Calculated properties

Compound; Space group; Case; Functional; Remark; Result
ZnInGaO4 (indium gallium zinc oxide); R3m; iron on the gallium site (FeGa), ordered model, charge +1, 4 unpaired electrons, no free-carrier scattering, 1e20 defects/cm³; PBEsol (partly with r2SCAN force constants) + T-matrix and Boltzmann transport; "the same calculation in r2SCAN missed its lab check on dopants that give free carriers; leaves out scattering by the defect's spin or reorientation; the change in the bonds probably reaches beyond the atoms calculated; the real, disordered material conducts heat much less well"; average defect scattering rate of 1.5 THz phonons from mass contrast alone 0.023 ns⁻¹
monoclinic zirconium dioxide; P21/c; silicon on the zirconium site (SiZr), neutral, Si relaxed off the site, 1e20 defects/cm³; r2SCAN + T-matrix and Boltzmann transport; "this method missed its lab check; the host's anharmonic force constants fit less well than usual"; "average defect scattering rate of 1.5 THz phonons from mass contrast alone 0.22 ns⁻¹; average defect scattering rate of 2 THz phonons from mass contrast alone 0.68 ns⁻¹; average defect scattering rate of 3 THz phonons from mass contrast alone 3.8 ns⁻¹; average defect scattering rate of 4 THz phonons from mass contrast alone 12 ns⁻¹; average defect scattering rate of 6 THz phonons from mass contrast alone 52 ns⁻¹; average defect scattering rate of 8 THz phonons from mass contrast alone 51 ns⁻¹"